First-principles data

Task: estimate the DFT (r2SCAN) result for the In_Si defect in Be1 Os1 Si1 (space group I4mm) (site fraction 1/9).
Answer: lattice constant a 3.014 Å, lattice constant c 7.706 Å, mean distance from the doped site to its 10 nearest neighbours 2.593 Å and change in volume per atom 3.046 %

Task: estimate the DFT (r2SCAN) result for Mn5 Ta4 V1 (space group P4/mmm).
Answer: lattice constant a 3.012 Å, lattice constant c 15.04 Å, density 12.77 g/cm³, mean distance to the nearest neighbour 2.600 Å and shortest distance between two atoms 2.547 Å